formula & space group & functional & result \\
\hline
ScPtSi & Pnma & r2SCAN+rVV10 & γ (most stable face and termination) 1.76 J m-2; work function ϕ of the energetically favoured termination of the easiest-to-form crystal face 3.63 eV \\
Sb1 Te1 & No. 225 & r2SCAN+rVV10 & volume per atom 30.8 Å3/atom \\